We ran PBE0 on NaCaB5O6(OH)6·5H2O (space group No. 2) and found that its formation energy is -1.70 eV/atom.